At the r²SCAN+rVV10 level, a neutral vacancy on the O sublattice (VO) (site 3 of 3) in monoclinic BaSrGeO4 in No. 11 (28-atom cell, from the pure elements) shows an energy of formation of 4.3 eV. At the r2SCAN level, Pb substituting for Mo (site 2 of 4) in W3Mo5 in P4mm (1 in 20) shows a DOS within ~0.4 eV of EF of 0.501 states/eV per atom. According to MACE-MPA-0 (machine-learned potential), orthorhombic intermetallic Sc6Ru3Ir2 in No. 71 has a polycrystalline shear modulus in the Voigt-Reuss-Hill approximation of 54.63 GPa, an aggregate Young's modulus Y (VRH) of 143.6 GPa, a highest zone-center phonon frequency of the computed cell of 270.7 cm⁻¹, an energy relative to the composition-weighted average of Sc6Ir5 and Sc6Ru5 in their Immm forms of -14.25 meV/atom, a Poisson's ratio (Voigt–Reuss–Hill average) of 0.314 and a longitudinal wave speed cL in a polycrystal of 5.004 km s⁻¹. According to PBEsol+D3(BJ), a neutral Te-on-S antisite defect (TeS) (site 1 of 2) in a sheet of In4S2Se3Te (20-atom cell, from the pure elements) (remark: doubtful: it includes the strain energy of another functional's geometry) has an energy of formation of 0.8 eV. According to LDA, cubic intermetallic TaW in No. 227 (remark: doubtful: it includes the strain energy of another functional's geometry) has a formation enthalpy of -0.1 eV per atom. According to PBEsol, As substituting for S in pyrite-type RuS2 in Pa-3 (1 in 16) has an energy of substitution of 1.4 eV. At the evGW0@PBEsol level, a neutral O vacancy (next to 3 Li and 3 Ta) in Li3TaO4 in I-43m (32-atom cell) shows a calculated gap between the highest occupied and lowest unoccupied levels of 3.597 eV. At the HSE06 level, monoclinic Ba2RuO2Se2 in No. 12 shows a calculated band gap of 1.6 eV. At the r2SCAN level, the (110) surface plane of tetragonal intermetallic Nb4VIr5 in No. 123 (4.0 Å film) (remark: doubtful) shows a DOS within ~0.2 eV of EF of 1.091 states/eV per atom. At the PBEsol level, a film, in (100) orientation, of intermetallic TaCo2Ni (about 9 Å thick) shows a calculated band gap of 0.0 eV. At the PBEsol level, the (010) surface plane of orthorhombic intermetallic FeZn2 in No. 63 (13.9 Å film) shows an E_surf of 1.5 J/m^2. At the HSE06 level, a neutral Ti-on-Mo antisite defect (TiMo) (site 1 of 3) in trigonal zirconium titanium molybdenum nitride (Zr2TiMo3N6) in No. 149 (36-atom cell) shows a DOS within ~0.4 eV of EF of 0.244 states/eV per atom. At the HSE03 level, the (001) surface of Nb2V2C3 in C2/m (10.0 Å film) shows a work function Φ of 3.7 eV. At the mBEEF level, tetragonal intermetallic WPd12Sn3 in No. 123 shows a DOS within ~0.4 eV of EF of 0.510 states/eV per atom. According to r2SCAN, a substitutional P impurity at the O site (P_O) (2-fold site) in alpha-V2O5 in No. 59 (5% P) has a lattice constant a of 3.576 Å, a b-axis length of 11.86 Å, a cell length c of 4.261 Å, a mean dopant–neighbour distance over the 2 closest atoms of 2.368 Å and a per-atom volume change ΔV/V0 of 2.820 %. At the r²SCAN+SOC level, tetragonal yttrium palladium germanide (Y2Pd5Ge2) in No. 123 shows a DOS within ~0.4 eV of EF of 0.352 states/eV per atom. According to r²SCAN+SOC, neutral interstitial Zn (Zn_i) in tetragonal calcium platinum zinc silicide (CaPt2ZnSi) in No. 129 (30-atom cell) has a DOS within ~0.4 eV of EF of 0.385 states/eV per atom. According to r2SCAN, Hf substituting for Ni in L12 Ni3Fe in Pm-3m (1 in 24) (remark: doubtful) has a total spin moment ms of the cell of 39.05 μ_B. At the PET-OMat-S (machine-learned potential) level, a neutral vacancy on the Si sublattice (VSi) in tetragonal GeSi4 in No. 88 (40-atom cell, Si-rich) shows an energy of formation of 3.3 eV. According to PBEsol, tetragonal chromium nitride (Cr8N) in No. 136 (remark: without LO-TO splitting) has a top zone-centre optical mode of 749 cm⁻¹. According to PET-OMAD-S (machine-learned potential), monoclinic titanium molybdenum germanide (TiMo3Ge8) in No. 6 has an energy relative to the composition-weighted average of TiGe2 and MoGe2 in their Pnma forms of 9.528 meV/atom. At the r2SCAN level, the (101) surface plane of tetragonal lanthanum vanadium nitride (La3V2N6) in No. 139 (3.8 Å film) shows a calculated band gap of 0.0 eV. At the PBEsol level, monoclinic Ag2Al2SSe3 in No. 5 shows a calculated band gap of 1.3 eV. According to r²SCAN+D3(BJ), a two-dimensional crystal of monoclinic In2Ga4Te5Se in No. 8 (1 layer) has a formation enthalpy of -0.4 eV per atom.